- gas-phase dissociative electron attachment e⁻ + Ti(SiMe3)Cl3 → Ti(SiMe3)Cl2⁻ + Cl: PBE0-D3(BJ)//ωB97X-D3(BJ) (remark: not checked against measurements) thermodynamic threshold (T = 0 K) 2.52 eV
- H₂(a) + I(a) → HI(a) + H(a) on Mo(111): optB88-vdW//rev-vdW-DF2 (remark: not checked against measurements) reaction energy with each species adsorbed separately 1.57 eV